When the gas-phase dissociative electron attachment e⁻ + TiCp(NMe2)3 → Ti(NMe2)3⁻ + Cp is calculated with r2SCAN-D4//ωB97X-D3(BJ) (remark: not checked against measurements; a ground state's spin is unsure), the thermodynamic threshold energy at 0 K is 3.35 eV.
When an isolated neutral Ga–Rb atom pair (lowest electronic state found, relative to the separate atoms) is calculated with scalar-relativistic MP2 (remark: not checked against measurements), the interaction energy ΔE_int at 0.9 Å is 208.2 eV, the interaction energy ΔE_int at 1 Å is 134.9 eV, the interaction energy ΔE_int at 1.1 Å is 89.99 eV, the interaction energy ΔE_int at 1.2 Å is 61.06 eV, the interaction energy ΔE_int at 1.3 Å is 41.87 eV and the interaction energy ΔE_int at 1.4 Å is 29.01 eV.
We ran RPBE ΔSCF on r2SCAN+rVV10 geometries on a C atom (in C2H5; bonded to 3 H and C; one of 2 alike) of the adsorbed product of the step ZnEt* → Zn* + Et* (earlier: ZnEt2 dissociates at its bond to Et) on bare Ru(0001) (coverage 0.99 per nm²) (remark: not checked against measurements; the product may have lower forms) and found that its C 1s binding energy shift relative to C bonded to 3 H and C in gas-phase diethylzinc, after adding the work function of the adsorbate-free surface is -0.80 eV.
We ran r²SCAN on Mo at the fcc Cu Σ5 (210)[001] symmetric tilt GB (one solute atom per 0.86 nm²) (remark: not checked against measurements) and found that its energy change on moving the solute from a substitutional site in bulk Cu to its most stable site on either fracture surface is -0.43 eV.
We ran optB88-vdW//rev-vdW-DF2 on the ALD surface step RhCl(PF3)2* + H* → Rh(PF3)2* + HCl* on Rh(111) with 12.7 nm⁻² of preadsorbed H (1.57 nm² cell) (remark: the same calculation in rev-vdW-DF2 missed its lab check on clean surfaces' barriers; the clean surface's cell may differ in width; the clean surface's value is doubtful) and found that its ΔΔE_TS (covered − clean, each vs. gas phase) is 0.22 eV.
When decomposition of adsorbed Ti(NH3)Br2 to adsorbed TiBr2 and adsorbed NH3 on N/Ti-terminated TiN(100) is calculated with harmonic transition-state theory on rev-vdW-DF2 (remark: this method missed its lab check on barriers), the log10 k_fwd (s⁻¹) at 200 °C is 10.3, the log10 k_fwd (s⁻¹) at 300 °C is 10.7, the log10 k_fwd (s⁻¹) at 400 °C is 10.9 and the log10 of the reverse rate constant in s⁻¹ at 300 °C, per site at unit coverages is 10.7.
When an isolated neutral Hf–W atom pair (lowest electronic state found, head-on collision, by centre-of-mass energy) is calculated with scalar-relativistic ωB97M-V (remark: not checked against measurements; lacks spin-orbit coupling, which matters here), the closest-approach distance at 1 eV is 1.830 Å, the closest-approach distance at 3 eV is 1.752 Å, the closest-approach distance at 10 eV is 1.602 Å, the closest-approach distance at 30 eV is 1.413 Å and the closest-approach distance at 100 eV is 1.184 Å.
We ran r²SCAN on BN [F-43m] (in tension along [111], other stresses relaxed) and found that its min. phonon freq. (8.8% tensile strain, small-supercell q-points, excl. Γ acoustic modes, imaginary if < 0) is 14.55 THz.